According to PBEsol on rescaled r2SCAN geometries, a free-standing 0.7 nm thick (110) film of Nb (Im-3m) (3 atomic layers, 300 K, current along [1-1-1]) (remark: not checked against measurements) has a ballistic-limit G/W of 13.7 G₀/nm, a conductance per unit cross-section in the ballistic limit of 1.52 ×10¹⁵ S/m², a Sharvin conductance per unit area relative to the bulk value of 0.793 and a (σ/τ)/(σ/τ)_bulk at equal constant τ of 0.742. According to PBEsol on rescaled r2SCAN geometries, a suspended (111)-oriented film, 0.21 nm in thickness, of Cu (Fm-3m) (1 ML, T = 300 K, I ∥ [1-21]) (remark: not checked against measurements) has a ballistic-limit G/W of 3.28 G₀/nm, a conductance per unit cross-section in the ballistic limit of 1.23 ×10¹⁵ S/m², a Sharvin conductance per unit area relative to the bulk value of 1.09 and a (σ/τ)/(σ/τ)_bulk at equal constant τ of 1.29.